Simulation summary

compound, symmetry, functional, energy above hull [meV/atom], cohesive energy [eV/atom], density [g/cm³]
orthorhombic LaInO3, Pnma, r2SCAN meta-GGA, 0.0, 5.77, 7.12